Computed values

transition-state theory on r²SCAN+rVV10 predicts that the reaction O-H* + HfCl4 → O-HfCl3* + HCl at a full inhibitor layer of aniline (bound by aniline → C6H6N* + H*; 1.4 per nm²) on dehydrated surface of amorphous SiO₂ bearing strained, exposed Si centers and 1.4 free OH groups per square nanometer (10 Pa gas pressure, 1.45 nm² cell) (remark: not checked against measurements; one patch of a glass that a learned potential made; the slab has a lower form; with estimated vibrations) has an Arrhenius activation energy for reaction from the adsorbed state (250 °C) of 0.59 eV, a log10 of the prefactor of the reaction from the adsorbed state in s⁻¹ at 250 °C of 13.1, a log10[k(250 °C)/s⁻¹] for the adsorbed precursor state reacting of 7.4, a log10 of the back-reaction rate constant in s⁻¹ at 250 °C of 8.3, an Arrhenius-form activation energy for release of the gaseous product from the surface at 250 °C of 0.46 eV and a log10 of the pre-exponential of the product desorption step in s⁻¹ at 250 °C of 15.4.
ωB97X-D3(BJ) predicts that gaseous TaMeCl⁺ (triplet, cation of: chloro(methyl)tantalum) has a charge on the Ta atom from Hirshfeld population analysis (HPA) of 0.92 e, a Hirshfeld charge on the CH₃ ligand of 0.05 e, a charge on the Cl atom from Hirshfeld population analysis (HPA) of 0.02 e, an integrated spin density on the Ta atom (Hirshfeld partitioning) of 1.92, a Hirshfeld spin population on the methyl ligand of 0.04 and an integrated spin density on the Cl atom (Hirshfeld partitioning) of 0.04.
ωB97M-V//ωB97X-D3(BJ) gives the gas-phase dissociative ionization e⁻ + 4-CF3C6H4NH2 → C7H5F3N (SMILES [NH]c1ccc(C(F)(F)F)cc1) + H⁺ + 2 e⁻ (parent molecule: 4-(trifluoromethyl)aniline) an Eth (thermochemical, 0 K) of 17.44 eV.
transition-state theory on r²SCAN+rVV10 predicts that the reaction O-H* + HfCl4 → O-HfCl3* + HCl at a full inhibitor layer of trimethoxy(propyl)silane (bound by Si(nPr)(OMe)3 + H* → SiC5H13O2* + CH4O; 2.0 per nm²) on a-TiO₂ slab with 4.1 surface OH per nm² (10 Pa gas pressure, 1.46 nm² cell) (remark: not checked against measurements; from a constrained structure, not a true saddle; one patch of a glass that a learned potential made; the rate leaves out the wait in a deeper state, so may be far too fast; the top may be a constrained point on the way into the layer; with estimated vibrations) has an Arrhenius activation energy for reaction from the adsorbed state (250 °C) of 1.00 eV, a log10 of the prefactor of the reaction from the adsorbed state in s⁻¹ at 250 °C of 13.5, a log10[k(250 °C)/s⁻¹] for the adsorbed precursor state reacting of 3.8 and a decadic logarithm of the reaction probability per incident molecule at 250 °C of -1.0.
r²SCAN+rVV10//rev-vdW-DF2 predicts that the reaction N2* → 2 N* on Mo(321) (remark: not checked against measurements) has a surface reaction energy ΔE, each adsorbate in its own cell of -1.68 eV.
HSE06 hybrid DFT predicts that a vacancy of Si in Si2N2O [Cmc21] (charge +1, spin 1/2, about C1 symmetry, nucleus: O with 1 Si at 1.64 Å, with the most spin) (remark: the state is in doubt) has a p contribution to the site's PAW-sphere spin magnetisation of 0.639 electrons.
RPBE//rev-vdW-DF2 gives CHC(O)O adsorbed on the Ru(10-11) surface (remark: the same calculation in rev-vdW-DF2 missed its lab check) a formation energy referenced to gas-phase CH₄, H₂O and H₂ of 3.26 eV.
DFT (PBEsol) predicts that the step edge parallel to [1-11] between (110) terraces of cubic W [Im-3m] (vicinal model: unreconstructed (3 2 -1), single-height steps, terrace width = 6.4 Å) (remark: such dipoles came out smaller than the few measured ones) has a step dipole moment per repeat unit (positive when it reduces the work function) of 0.186 D.
HSE06 hybrid DFT predicts that a defect pair of an interstitial H atom and B substituting for Ge in zinc-blende SiGe (an ordered alloy, charge -1, spin 1/2, about C3v symmetry, nucleus: B with 1 H at 1.32 Å and 3 Si at 2.05 Å, part of the defect, 3.06 Å from the atom with the most spin) (remark: this charge is never the stable one; probably depends on the cell's size; in a test radical the isotropic part was over 25% off the all-electron value) has an A(¹¹B) principal value (smallest in magnitude) of 64.7 MHz, an intermediate-magnitude principal value of A(¹¹B) of 64.7 MHz, a ¹¹B hyperfine tensor eigenvalue of largest magnitude of 87.3 MHz and a core contribution to A_iso(¹¹B) of -8.75 MHz.
r2SCAN meta-GGA gives C on Al's site next to a vacancy of O in α-Al2O3 [R-3c] (charge +1) (remark: such values missed their lab check) an O 1s BE(defective) − BE(pristine), initial state only, single atom, higher-valued of 2 kinds of site at 3.1 Å from the defect centre of 0.86 eV, an initial-state shift in O 1s core-electron binding energy (ΔCEBE) from its perfect-crystal value, for a single atom 3.2 Å from the defect center of 0.38 eV, an O 1s binding energy shift from the defect-free crystal in the initial-state approximation, for one atom 3.3 Å from the defect centre (lower value of 2 site types at this distance) of -0.98 eV and an O 1s BE(defective) − BE(pristine), initial state only, single atom, higher-valued of 2 kinds of site at 3.3 Å from the defect centre of 0.46 eV.
transition-state theory on r²SCAN+rVV10 predicts that the reaction Al-N + H2O → Al-OH + H-N of one molecule with one Al-N bond in amorphous Al₃O₃N network (one 1.87 Å bond chosen for a low-energy saddle point, first shell 3 O + 1 N around the attacked Al and 4 Al around the leaving N, whose remaining bonds make angles of 87°, 116° and 129° with that bond) (remark: not checked against measurements; a learned potential made the glass; other bonds change too; includes the molecule's move from another atom, where it may react more easily; rough, as the saddle's unstable mode wasn't resolved; the attacked bond doesn't fully break; no tunnelling or back reaction) has a log10 prefactor (s⁻¹, incl. ZPE term, 25 °C) of 14.2, a log10 prefactor (s⁻¹, incl. ZPE term, 400 °C) of 13.6 and a log10 prefactor (s⁻¹, incl. ZPE term, 900 °C) of 13.4.
B2GP-PLYP-D3(BJ)//ωB97X-D3(BJ) gives the gas-phase dissociative ionization e⁻ + Al(SiMe3)Cl → Al(SiMe3) + Cl⁺ + 2 e⁻ (remark: not checked against measurements) an Eth (thermochemical, 0 K) of 16.92 eV.
r²SCAN+rVV10 gives Hf₀.₅Zr₀.₅O₂ (polar orthorhombic Pca2₁) doped with Gd on 6.25% of the cation sublattice and charge-balanced by vacancies on 1.56% of O sites (biaxially strained (-1%) (111) film, single Hf₁₅Zr₁₅Gd₂O₆₃ SQS, coherent polarization reversal by exchange of the polar and nonpolar spacer layers) (remark: this method missed its lab check; real films switch at far lower fields) an intrinsic switching field from the maximum slope of the energy path, forward of 10.3 MV/cm and an ideal coercive field from the steepest point of the switching energy profile, backward of 7.8 MV/cm.
ωB97M-V//PBE0-D3(BJ) gives the gas-phase reaction NHBr2 → NHBr + Br (remark: not checked against measurements) a bond dissociation energy at 298 K (as an enthalpy) of 155.7 kJ/mol, a reaction Gibbs free energy at 298 K and 1 bar of 117 kJ/mol, a reaction Gibbs free energy at 500 K and 1 bar of 91 kJ/mol and a reaction Gibbs free energy at 700 K and 1 bar of 64 kJ/mol.
CCSD(T)//PBE0-D3(BJ) gives the gas-phase reaction GaH3 → GaH2 + H (remark: not checked against measurements) a bond dissociation energy at 298 K (as an enthalpy) of 341.3 kJ/mol.
DD-r²SCAN gives As substituting for O in monoclinic HfO₂ [P2₁/c] (O sublattice position coordinated by 3 Hf atoms, mean separation 2.08 Å, total spin magnetization 0 μB (charge state +1), 1 μB (charge state 0)) (remark: it has rearranged away from the named sites; a lower electronic state was found; one charge is never the lowest (negative U); such values missed their lab check) a Franck–Condon energy EFC in final charge state +1, from the ground-state geometry of initial charge state 0 of 1.79 eV, a HR factor, q = +1, starting at the q = 0 geometry of 51, an effective phonon energy ħΩ in charge state +1, along the +1/0 configuration coordinate of 32 meV, a Franck–Condon energy EFC in final charge state 0, from the ground-state geometry of initial charge state +1 of 1.88 eV, a HR factor, q = 0, starting at the q = +1 geometry of 78 and an effective phonon energy ħΩ in charge state 0, along the +1/0 configuration coordinate of 21 meV.